r2SCAN meta-GGA gives the point defect Zr_La in CaLa2Ag6 [P6/mmm, #191] (on 1 of 6 sublattice sites) a substitution energy of 1.4 eV.
SevenNet-0 (machine-learned potential) predicts that the point defect Sn_Nb in TiTa4NbC6 [Pmm2, #25] (on 1 of 4 sublattice sites) has a substitution energy of 4.5 eV.
DFT-LDA gives the point defect Ge_As (site 1 of 2) in Ca8As5P [I-4, #82] (on 1 of 10 sublattice sites) (remark: doubtful: it includes the strain energy of another functional's geometry) a substitution energy of 1.6 eV.
DFT (PBEsol) gives Ag substituting for Ca in CaTi2O4 [Cmcm] (1 in 6) a substitution energy of 4.5 eV.
HSE06 hybrid DFT gives the point defect Zr_Ta (site 3 of 3) in Ta3WO6 [R3, #146] (on 1 of 12 sublattice sites) (remark: doubtful: the cells may differ in a second way, such as a distortion that only some of them made, so their differences needn't come from the stated change) a substitution energy of -3.2 eV.
DFT-LDA gives the point defect Pb_Ga in Zr5Co2Ga [I4/mcm, #140] (on 1 of 4 sublattice sites) (remark: doubtful: it includes the strain energy of another functional's geometry) a substitution energy of 0.7 eV.
HSE06 hybrid DFT gives Cd substituting for Al (7-fold site) in LaAl3Ge2 [P63/mmc] (1 in 18) a substitution energy of 0.4 eV.
HSE06 hybrid DFT predicts that the point defect Ge_Sb in Zn3SbI3 [Pm, #6] (on 1 of 4 sublattice sites) (remark: doubtful: it includes the strain energy of another functional's geometry) has a substitution energy of 1.5 eV.
BLYP predicts that the point defect Ir_Sr (9-fold site) in Ruddlesden–Popper Sr3Ti2O7 [I4/mmm, #139] (on 1 of 12 sublattice sites) (remark: doubtful: it includes the strain energy of another functional's geometry) has a substitution energy of 8.3 eV.
r2SCAN meta-GGA predicts that the point defect Se_Te in CuSbTe [P213, #198] (on 1 of 8 sublattice sites) has a substitution energy of -0.2 eV.
DFT (PBEsol) gives the point defect Co_Cu in Pt7Cu [Fm-3m, #225] (on 1 of 4 sublattice sites) (remark: doubtful) a substitution energy of 0.4 eV.
HSE06 hybrid DFT gives Sn substituting for Bi in Ag4BiSb [F-43m] (1 in 4) (remark: doubtful: it includes the strain energy of another functional's geometry) a substitution energy of 0.0 eV.
r2SCAN+D4 gives the point defect Bi_Hg in CdHg2S3 [C2, #5] (on 1 of 8 sublattice sites) (remark: doubtful: it includes the strain energy of another functional's geometry) a substitution energy of 0.8 eV.
r2SCAN meta-GGA gives Re substituting for Sn in kesterite Cu2ZnSnSe4 [I-4] (1 in 5) a substitution energy of 2.4 eV.
optB88-vdW gives the point defect Sn_Ga in NbCr4Ga [F-43m, #216] (on 1 of 4 sublattice sites) (remark: doubtful: it includes the strain energy of another functional's geometry) a substitution energy of 0.4 eV.
r2SCAN meta-GGA gives V substituting for Mn in MnGaGe [P4/nmm] (1 in 8) (remark: doubtful: it includes the strain energy of another functional's geometry) a substitution energy of -0.8 eV.
HSE06 hybrid DFT predicts that the point defect K_La (site 1 of 2) in La6Sb5Se [C2/m, #12] (on 1 of 18 sublattice sites) has a substitution energy of 2.5 eV.
DFT (PBEsol) gives the point defect Al_Sn in Zr5Pb3Sn [P63/mcm, #193] (on 1 of 4 sublattice sites) a substitution energy of 0.1 eV.
SevenNet-0 (machine-learned potential) predicts that the point defect Co_Ni (site 1 of 2) in HfMoNi6 [P-6m2, #187] (on 1 of 18 sublattice sites) has a substitution energy of 0.3 eV.
DFT (PBEsol) gives the point defect Y_Sb in SnSb2Te4 [R-3m, #166] (on 1 of 8 sublattice sites) (remark: doubtful: it includes the strain energy of another functional's geometry) a substitution energy of -3.1 eV.
DFT (PBEsol) gives the point defect Ti_Ta (site 2 of 2) in ZrTa4C5 [I4/mmm, #139] (on 1 of 20 sublattice sites) a substitution energy of -0.8 eV.
rVV10 gives the point defect S_Se (site 1 of 2) in Pd3Se4 [R-3m, #166] (on 1 of 16 sublattice sites) a substitution energy of 0.0 eV.
HSE06 hybrid DFT gives the point defect Pt_Si (next to 3 Co and 6 Ti) in TiCoSi [P-62m, #189] (on 1 of 9 sublattice sites) a substitution energy of 1.6 eV.
DFT (PBEsol) gives the point defect Sr_Lu in Ba2LuWO6 [Fm-3m, #225] (on 1 of 4 sublattice sites) a substitution energy of 1.9 eV.